Calculations on CuPt-ordered Ga2AsP (space group R3m) with G0W0@r2SCAN (with r2SCAN's spin-orbit coupling added) yield a calculated smallest direct gap from G0W0 with spin-orbit coupling of 1.95 eV and a calculated ΔE<sub>g</sub> (direct minus fundamental, SOC-corrected G0W0) of 0.00 eV.
Calculations on orthorhombic PtCa<sub>2</sub>N<sub>2</sub> (space group #71) with r²SCAN yield a calculated energy band gap of 0.10 eV.
Calculations on CaYCuSe3 (space group Cmcm) with r²SCAN yield a density ρ of 5.11 g/cm^3, an energy above the convex hull of competing phases of -6 meV atom⁻¹ and an atomization energy per atom of 4.69 eV/atom.
With RPA on RPBE's orbitals, for r2SCAN's lowest face, we obtain for orthorhombic ZnTi<sub>2</sub>N (space group #63) a surface energy in the random phase approximation of 1.82 J m⁻².